Task: estimate the PBEsol result for the (100) surface of InGa4 (P4/nbm) (5.7 Å film).
Answer: workfunction 4.31 eV

Task: estimate the r2SCAN+D3(BJ) result for the (110) surface of LuAuSn (F-43m) (11.6 Å film).
Answer: workfunction 4.15 eV

Task: estimate the PBE result for a (10$\bar{1}$0)-oriented surface of V$_2$C (vanadium hemicarbide) (P$\bar{3}$m1, no. 164) (5.0 Å slab).
Answer: workfunction 2.83 eV

Q: What does PBEsol give for a (001)-oriented surface of MnRuP$_2$ (P2$_1$/m, no. 11) (12.0 Å slab) (remark: doubtful)?
A: The workfunction is 5.14 eV.